Calculations on Cu6Hg3As4S12 [R3] (+1.5% uniaxial strain along [0001]) with DFT (r2SCAN) yield a computed VBM–CBM gap of 0.42 eV.

Calculations on zinc blende indium(III) phosphide [F-43m, cubic] with DFT (PBE) yield a computed VBM–CBM gap of 0.46 eV. In experiments on it, the band gap is 1.34 eV (298 K).

Calculations on Mo3ReS8 [Pm] with GFN1-xTB (tight binding) (remark: doubtful: it relaxed to a cell whose proportions differ from the given one's by over 8%) yield a computed VBM–CBM gap of 0.00 eV.

With GW (G₀W₀@PBE), we obtain for YNiSb [F-43m] a computed VBM–CBM gap of 0.89 eV.

With WC, we obtain for intermetallic LuPd2 [I4/mmm, tetragonal] (on the lattice of LuAg2) a computed VBM–CBM gap of 0.00 eV.

Calculations on CuTl5Se8 (copper thallium selenide) [P-42m, tetragonal] with DFT (PBEsol) yield a computed VBM–CBM gap of 0.00 eV.

Calculations on ordered Ge0.5Si0.5O2 [P21, monoclinic] (+1.5% biaxial strain in the (001) plane, other dimensions held) with HSE06@PBE yield a computed VBM–CBM gap of 5.85 eV.

Calculations on ordered Hf0.25Zr0.75O2 [Amm2, orthorhombic] with HSE06@PBE yield a computed VBM–CBM gap of 6.15 eV.

Calculations on PbZrO3 [Pm-3m] (at 6 GPa) with DFT-LDA yield a computed VBM–CBM gap of 2.36 eV.

Calculations on HfTa2NbC4 (hafnium tantalum niobium carbide) [Cm, monoclinic] (-2.25% biaxial strain in the (001) plane) with r²SCAN+rVV10 yield a computed VBM–CBM gap of 0.00 eV.

With GFN1-xTB (tight binding), we obtain for Ge5Si [P3m1, trigonal] (+2% biaxial strain in the (0001) plane) (remark: doubtful: the gap is so narrow that the bands may be crossed or inverted) a computed VBM–CBM gap of 0.12 eV.

Calculations on SnC [P63mc] (+2% biaxial strain in the (0001) plane) with HSE06@PBE yield a computed VBM–CBM gap of 1.33 eV.